Calculations on the vacancy–nitrogen complex (V(Mg)–N(O)) in periclase (magnesia) (charge +1, spin 1, about Cs symmetry, nucleus: Mg with 6 O at 2.03 to 2.26 Å, 2.81 Å from the atom with the most spin, mean of 2 alike) with DFT-HSE06 (remark: the isotropic part lacks core polarization) yield an isotropic part of the ²⁵Mg hyperfine tensor of -1.12 MHz and a b(²⁵Mg) = (A∥ − a)/2 of -0.28 MHz.

Calculations on the magnesium–carbon complex (Mg(Al)–C(N)) in 2H-aluminium nitride (charge +1, spin 1/2, about C1 symmetry, nucleus: Mg with 3 N at 1.99 to 2.05 Å and 1 C at 2.37 Å, part of the defect, 2.37 Å from the atom with the most spin) with DD-PBE0 on HSE06 geometries (remark: this charge is never the stable one; the isotropic part lacks core polarization) yield an isotropic part of the ²⁵Mg hyperfine tensor of -4.51 MHz and a b(²⁵Mg) = (A∥ − a)/2 of -1.56 MHz.